Computed values

formula & symmetry & theory & remark & result & measured \\
\hline
spinel MnO$_2$ & - & r²SCAN & not the ground state & Poisson's ratio (Hill average) 0.233; longitudinal speed of sound in a polycrystal 6.989 km/s; transverse speed of sound in a polycrystal 4.122 km/s; elastic Debye temperature 614.3 K & - \\
AlPO$_4$ & I$\bar{4}$, No. 82 & GGA-PBEsol & doubtful & Poisson's ratio (Hill average) 0.088 & AlPO4 (α-quartz type, P3121): Poisson's ratio 0.09 (298 K, Hill average from single-crystal constants, ultrasonic pulse) \\